Compound & Symmetry & System & Theory & Remark & Result \\
\hline
amorphous Si3N4 with 4.3 NH2 and 4.3 NH per nm², carrying the product of N-H* + Mo(NtBu)2(NMe2)2 → N-Mo(NtBu)2(NMe2)* + HNMe2 & - & reaction Mo(NtBu)2(NMe2)* + H2 → MoH(NtBu)(NHtBu)(NMe2)*, simulation cell cross-section 2.33 nm² & HSE06-D3(BJ)//r²SCAN+rVV10 & not checked against measurements; its edge-sharing tetrahedra may be unusually reactive; one patch of a glass that a learned potential made; the slab has a lower form & E$_{a}$ from the adsorbed state 1.26 eV; energy of the transition state with respect to the separated reactants 1.16 eV; reaction energy to the adsorbed products, relative to the separated reactants 0.19 eV \\
reaction TiHCpCl2* → TiCpCl2* + H* on Al-terminated Al3Ti(110) & - & - & optB88-vdW//rev-vdW-DF2 & the same calculation in rev-vdW-DF2 missed its lab check & energy barrier for the surface reaction from the adsorbed initial state 0.55 eV \\
F impurity at the Σ5 (310)[001] symmetric tilt grain boundary in face-centered cubic Rh & - & 1 solute atom per 0.91 nm² & GGA-PBEsol & only its sign in r2SCAN was checked against measurements & Rice-Wang change in cleavage work per impurity atom (negative when embrittling), impurity at its minimum-energy site on either cleaved surface -2.83 eV \\
Ta & Im-3m & interstitial C & LAK + defect scattering theory & - & dilute-limit defect resistivity per at.% 5.81 μΩ cm per at.% \\
reaction Ru(Me-amd)2(CO)2* → Ru(Me-amd)(CO)2* + Me-amd* on Ru(0001) precovered with 10.1 H per nm² & - & 1.59 nm² cell, Me-amd: N,N'-dimethylacetamidinate & r²SCAN+rVV10//rev-vdW-DF2 & the same calculation in rev-vdW-DF2 missed its lab check on clean surfaces' barriers; the search may have missed a lower arrangement of the layer; DFT didn't follow the whole path & energy barrier for the surface reaction from the adsorbed initial state 0.30 eV; transition-state energy relative to the gas-phase reactant -3.31 eV \\
α-As$_{2}$Se$_{3}$ & - & point defect Al$_{\mathrm{i}}$ & DD-RSH-CAM & a lower state may be missing; this method missed its lab check & trap level E$_{t}$ − E$_{v}$ (3+/1+) 0.79 eV; trap depth E$_{c}$ − E$_{t}$ (3+/1+) 1.40 eV \\
gas-phase reaction cyclo[CH2CH2CH2CH2CH2CH2] → cyclo[CH2CH2CH2CH2CHCH] + H2 & - & - & transition-state theory on r²SCAN-D4//ωB97M-V with Lindemann falloff & the same calculation in ωB97M-V missed its lab check on main-group rates & log10 of the first-order rate constant in s⁻¹ at 300 °C under 100 Pa of N$_{2}$ -29.5 \\
pristine (100) surface of TiN & - & reaction Ru(tmm)(CO)3 → Ru(tmm)(CO)2* + CO* (Ru(tmm)(CO)3 = tricarbonyl(trimethylenemethane)ruthenium) at a full inhibitor layer of bis(dimethylamino)dimethylsilane (bound by SiMe2(NMe2)2 → SiC4H12N* + C2H6N*; 1.1 per nm²), 1.78 nm² periodic slab, gas held at 10 Pa & transition-state theory on optB88-vdW//r²SCAN+rVV10 & not checked against measurements; its electronic state is in doubt; no saddle was found; the products lie above the transition state; with estimated vibrations & log10 of the forward rate per site in s⁻¹ at 250 °C, ignoring the reverse reaction -2.1 \\
a free-standing (100) film of 12 cation layers cut from polar orthorhombic (Pmn21) HfO2 & - & indexed on a 3.4 × 5.1 × 3.8 Å cell, bare & r²SCAN+rVV10 & not checked against measurements & surface energy (mean of both faces) 2.21 J/m²; E$_{rel}$ (reference: bulk monoclinic P21/c) 556.3 meV per cation; relative energy of the parent bulk polymorph, referenced to bulk monoclinic P21/c 109.9 meV per cation; absolute difference in E$_{vac}$ between the top and bottom surfaces 0.01 eV \\
gaseous Mn(CO)3 & - & name: tricarbonylmanganese & PBE0-D3(BJ)//ωB97X-D3(BJ) & not checked against measurements; a ground state's spin is unsure & adiabatic EA 1.35 eV \\
gas-phase dissociative electron attachment e⁻ + Sr(allyl)2 → Sr(allyl)⁻ + allyl & - & - & r²SCAN-D4//ωB97X-D3(BJ) & not checked against measurements & E$_{th}$ (thermochemical, 0 K) 1.58 eV \\
heavily Sn-doped Si$_{3}$Ge (P-4m2) with 0.694% substitution on the Si sublattice (2.5×10²⁰ cm⁻³) & - & ordered alloy, periodic array of neutral dopants, site beside 2 Si and 2 Ge, at the undoped r2SCAN lattice, site symmetry mm2, no spin-orbit coupling & r²SCAN & not checked against measurements; another form is close in energy, and other methods may prefer it & doping-induced valence band edge shift (aligned at the host cores) 0.012 eV; spectral weight retained by the valence band edge 99 %; percentage contribution of tin to the valence band maximum (VBM) 1.4 %; doping-induced conduction band edge shift (aligned at the host cores) 0.000 eV; conduction-band-edge spectral weight after doping 100 %; Sn character of the CBM 0.6 % \\
gas-phase reaction [ZnH(OH)]2 → 2 ZnH(OH) & - & - & CCSD(T)//PBE0-D3(BJ) & not checked against measurements & ΔH$_{diss}$ at 298 K 169.5 kJ mol⁻¹ \\
a-InGaZnO (In:Ga:Zn = 2:1:1) & - & Zn atom (bonded to 4 O at 1.94 to 2.02 Å), quenched structure 6, no defects & LAK on r²SCAN geometries & such values missed their lab check; a learned potential made the glass & ⁶⁷Zn NQCC (C_Q) -15.6 MHz \\
low-density non-crystalline InGaZnO$_{4}$ (mass density 5.24 g/cm³) & - & Zn atom (bonded to 4 O; 3.49 Å from the defect) at an O vacancy (charge 0; the missing O was bonded to 2 Ga and 1 Zn; nearest metals Ga at 1.4 Å, Ga at 1.6 Å, Zn at 2.2 Å, Ga at 3.3 Å and In at 3.3 Å) & r²SCAN & not checked against measurements; a learned potential made the glass; with the core hole its sign may differ & initial-state ΔBE(Zn 1s) vs. the Zn mean in the defect-free film 0.20 eV; initial-state ΔBE(Zn 1s) vs. the same atom without the defect 0.04 eV \\
one Cu adatom on Cu(111) with substitutional Bi at x = 0.25 in the first atomic layer & - & - & transition-state theory on PBEsol with r²SCAN+rVV10's prefactor & not checked against measurements; the added element's arrangement is assumed; the prefactor is assumed, and may be tenfold off & rate per path of the adatom exchange mechanism with a surface-layer atom at 25 °C 0.22 s⁻¹; rate per path of the adatom exchange mechanism with a surface-layer atom at 100 °C 90 s⁻¹; rate per path of the adatom exchange mechanism with a surface-layer atom at 250 °C 86000 s⁻¹; rate per path of the adatom exchange mechanism with a surface-layer atom at 400 °C 3.8e+06 s⁻¹ \\
amorphous SiO$_{2}$ film surface with an areal OH density of 4.1/nm² & - & reaction O-H* + Ru(EtCp)(dmpd) → O-Ru(EtCp)* + Hdmpd (Ru(EtCp)(dmpd) = (2,4-dimethylpentadienyl)(ethylcyclopentadienyl)ruthenium) at a full inhibitor layer of bis(dimethylamino)dimethylsilane (bound by SiMe2(NMe2)2 + H* → SiC4H12N* + C2H7N; 2.1 per nm²), less one molecule per cell,, 1.45 nm² periodic slab, gas held at 10 Pa & transition-state theory on r²SCAN+rVV10 & not checked against measurements; one patch of a glass that a learned potential made; the reference layer relaxed to a lower form; the slab has a lower form; with estimated vibrations & Arrhenius activation energy for desorption of the gaseous product at 250 °C 0.94 eV; log10(ν$_{des}$ / s⁻¹) of the gaseous product at 250 °C 19.6; log10 k$_{des}$ (k$_{des}$ in s⁻¹) for the gaseous product at 250 °C 10.5 \\
the aqueous cleavage of the Si-H bond of Si(SiH3)3-H (a cluster model of silicon) by F⁻ with NH4⁺ & - & 3 further explicit waters, etchant at 1 mol/L, its parts already together, associative path & ωB97M-V/SMD//B3LYP-D4 & this method missed its lab check & Gibbs free energy of the reactant complex relative to the separated reactants at 25 °C 24.0 kJ mol⁻¹; Gibbs energy of activation Δ‡G for TS1 measured from the isolated reactants (formation of the Si-F bond, 25 °C) 70.8 kJ mol⁻¹; relative Gibbs energy of the intermediate adduct (25 °C, separated reactants taken as zero) 61.4 kJ mol⁻¹; ΔG‡ of TS2 (Si–H scission with H transfer, 25 °C) measured from the separated reactants 100.5 kJ mol⁻¹; free energy of the product complex with respect to the isolated reactants at 25 °C 6.3 kJ mol⁻¹ \\
gaseous trichlorosilane (SiHCl3) & - & Cl atom (bonded to Si; one of 3 alike), isolated gas-phase molecule & r²SCAN on r²SCAN+rVV10 geometries & - & ground-state QTAIM charge of Cl -0.74 e; Bader charge of Cl with the core hole (hole charge included) 0.05 e \\
gaseous RuCpCl⁻ & - & doublet, anion of: chloro(cyclopentadienyl)ruthenium & ωB97X-D3(BJ) & a ground state's spin is unsure & ZPE 2.247 eV \\
gaseous MoClBr2 & - & name: dibromochloromolybdenum & ωB97X-D3(BJ) & - & interatomic distance d(Mo-Cl) 2.233 Å; distance from central Mo to ligand Br 2.375 Å; Br–Mo–Br angle 119 deg; θ_Br-Mo-Cl 120 deg \\
gas-phase reaction Sr(OH)2 → Sr(OH) + OH & - & - & ωB97M-V//PBE0-D3(BJ) & not checked against measurements & ΔH$_{diss}$(298 K) of the bond 441.2 kJ mol⁻¹; ΔG (298 K, 1 bar) 402 kJ mol⁻¹; ΔG (500 K, 1 bar) 374 kJ mol⁻¹; ΔG (700 K, 1 bar) 347 kJ mol⁻¹ \\
F on O's site in amorphous In-Zn oxide (In:Zn = 1:3) & - & at an O site originally bonded to Zn at 1.92 Å, Zn at 1.96 Å, Zn at 1.99 Å, Zn at 2.02 Å & HSE & a learned potential made the glass; not checked against measurements; one site in one model; includes a lasting rearrangement of the glass & incorporation energy of ½F$_{2}$ into the O vacancy (initial charge 0, final charge +1, Fermi energy at the CBM, negative if exothermic) -4.84 eV; incorporation energy of ½F$_{2}$ into the O vacancy (initial charge +2, final charge +1, Fermi energy at the CBM, negative if exothermic) -4.12 eV \\
a single Ru adatom on graphene & - & - & transition-state theory on PBEsol with r²SCAN+rVV10's prefactor & the same calculation in r2SCAN+rVV10 missed its lab check on barriers & single-path hopping rate in the most favorable direction at 25 °C 0.23 s⁻¹; single-path hopping rate in the most favorable direction at 100 °C 130 s⁻¹; single-path hopping rate in the most favorable direction at 250 °C 180000 s⁻¹; single-path hopping rate in the most favorable direction at 400 °C 9.5e+06 s⁻¹ \\
bare α-Al2O3(0001) & - & Si atom (in H8NSi3; bonded to 2 H and N, and to 3 O of the surface) of reacted trisilylamine (split into H8NSi3 (on Al and O) and H (on Al)), coverage 0.73 per nm² & HSE06 ΔSCF on r²SCAN+rVV10 geometries & not checked against measurements; other products may be lower & ΔE$_{B}$(Si 2p3/2) relative to gaseous SiH$_{3}$(NSi$_{2}$H$_{6}$) (reference Si bound to 3 H and N) -0.86 eV \\
CuCl2(001) & - & reaction Cu* + 2 Cl* + 2 N2H4(g) → Cu vacancy + CuCl2(N2H4)2(g) at a top Cu atom (originally bonded to 4 Cl), 1.67 nm² cell & rev-vdW-DF2//r²SCAN+rVV10 & not checked against measurements; a lower magnetic state may exist; its electronic state is in doubt & overall reaction energy per atom removed 0.52 eV \\
aqueous cleavage of the B-O bond of B(OH)2-OSi(OH)3 (a cluster model of borosilicate glass) by acetic acid & - & plus 3 explicit H2O, etchant conc. 1 M, proceeding associatively & r²SCAN-D4/SMD//B3LYP-D4 & this method missed its lab check & Gibbs free energy of the reactant complex relative to the separated reactants at 25 °C 10.1 kJ mol⁻¹; first transition-state free energy with respect to infinitely separated reactants (boron–oxygen bond formation and hydrogen transfer, 25 °C) 38.7 kJ mol⁻¹; free-energy difference at 25 °C (first intermediate, an adduct, minus separated reactants) 37.5 kJ mol⁻¹; G$_{rel}$ of intermediate 2 (adduct, 25 °C, reference: reactants at infinite separation) 46.9 kJ mol⁻¹; free energy at 25 °C of the third activated complex (cleavage of the B-O bond) with the separated reactants taken as zero 57.7 kJ mol⁻¹; free energy of the product complex with respect to the isolated reactants at 25 °C 40.2 kJ mol⁻¹ \\
gaseous Mo(Me-amd)2 & - & name: bis(N,N'-dimethylacetamidinato)molybdenum & binary-encounter-Bethe (BEB) theory on Hartree-Fock orbitals with an ωB97M-V threshold & not checked against measurements; Hartree-Fock's electronic state may differ from DFT's & total ionization cross section at an incident electron energy of 8 eV 0.342 Å²; total ionization cross section at an incident electron energy of 10 eV 1.43 Å²; total ionization cross section at an incident electron energy of 12 eV 2.91 Å²; total ionization cross section at an incident electron energy of 15 eV 5.91 Å²; total ionization cross section at an incident electron energy of 20 eV 12.9 Å²; total ionization cross section at an incident electron energy of 30 eV 23.3 Å² \\
loss of one F atom from adsorbed BHF$_{2}$ to the W(110) surface, leaving BHF* and F* & - & - & optB88-vdW//rev-vdW-DF2 & the same calculation in rev-vdW-DF2 missed its lab check & energy barrier for the surface reaction from the adsorbed initial state 0.28 eV; transition-state energy relative to the gas-phase reactant -0.87 eV \\
C15 Ir$_{2}$Sc & #227 & DFT-r2SCAN optimised crystal structure & r²SCAN + SOC + Boltzmann transport with a constant relaxation time & the same calculation in r2SCAN missed its lab check on Hall coefficients for a constant mean free path; the lattice has imaginary phonons at 295 K in one or more functionals; the mean Hall coefficient's sign depends on the scattering that is assumed & weak-field ordinary Hall coefficient at 295 K -15.1 ×10⁻¹⁰ m³/C \\
clean (010) face of orthorhombic NiSi (Pnma, shortest axis b) & - & O atom (bonded to C, and to Si of the surface) of intact adsorbed COS, at a coverage of 0.89/nm² & PBEsol ΔSCF on r²SCAN+rVV10 geometries & not checked against measurements; the thin slab distorts; the surface is metastable, as it has a lower form & O 1s XPS chemical shift referenced to O bonded to C in the free COS molecule after addition of the adsorbate-free surface's work function -3.78 eV \\
SiO$_{2}$/4H-SiC(1-100) stack & - & O atom (bonded to 2 Si at 1.65 Å with an angle of 116°; 3.9 Å from the defect's centre; 4.2 Å into the amorphous SiO2 from the interface) at a Si dangling bond (backed by three C) with added F (charge 0; 0.5 Å into the amorphous SiO2 from the interface) in a stack & HSE06 ΔSCF & atoms' shifts narrowly missed their lab check; one small model of the interface & O 1s core-electron binding energy shift (ΔCEBE), zeroed at the interior average of the amorphous SiO$_{2}$ film without the defect -0.22 eV \\